Formula	Case	Functional	Remark	Result
elementary step Ru(C2H5)* + O* → Ru(CH3CH)* + OH* on Ru(10-11)	-	rev-vdW-DF2	the barrier may be too low, as DFT didn't follow the whole path	stretched C-H bond length in the TS geometry (bond breaking) 1.57 Å; length of the forming H-O bond in the transition state 1.17 Å; ν‡ (magnitude of the imaginary frequency, fixed slab) 1061 cm-1; net Bader charge on the adsorbate in the activated complex -0.61 e; ZPE correction to E_a,fwd -0.17 eV
reaction Rh(cod)* + O* → Rh(cyclo[CH2CH2CHCHCH2CHCHCH])* + OH* on Rh(211)	cod: 1,5-cyclooctadiene	rev-vdW-DF2	-	stretched C-H bond length in the TS geometry (bond breaking) 1.46 Å; length of the forming H-O bond in the transition state 1.17 Å; ν‡ (magnitude of the imaginary frequency, fixed slab) 1396 cm-1; net Bader charge on the adsorbate in the activated complex -0.37 e; ZPE correction to E_a,fwd -0.17 eV
reaction Ir(MeCp)(chd)* + O* → Ir(cyclo[CH2CHCHCHCHCH])(MeCp)* + OH* on Ir(111)	chd: 1,3-cyclohexadiene	rev-vdW-DF2	-	stretched C-H bond length in the TS geometry (bond breaking) 1.43 Å; length of the forming H-O bond in the transition state 1.17 Å; ν‡ (magnitude of the imaginary frequency, fixed slab) 1128 cm-1; net Bader charge on the adsorbate in the activated complex -0.09 e; ZPE correction to E_a,fwd -0.11 eV
elementary step CH3CH(CH)NC(CH3)NCH(CH)CH3* + O* → CH3CH(C)NC(CH3)NCH(CH)CH3* + OH* on Co(0001)	-	rev-vdW-DF2	-	stretched C-H bond length in the TS geometry (bond breaking) 1.40 Å; length of the forming H-O bond in the transition state 1.29 Å; ν‡ (magnitude of the imaginary frequency, fixed slab) 1510 cm-1; net Bader charge on the adsorbate in the activated complex -2.02 e; ZPE correction to E_a,fwd -0.13 eV
the reaction Mo(N(CH3)2)4* → Mo(CH3NCH2)(N(CH3)2)3* + H* on Mo(111)	-	rev-vdW-DF2	-	stretched C-H bond length in the TS geometry (bond breaking) 1.52 Å; ν‡ (magnitude of the imaginary frequency, fixed slab) 843 cm-1; net Bader charge on the adsorbate in the activated complex -0.99 e; ZPE correction to E_a,fwd -0.22 eV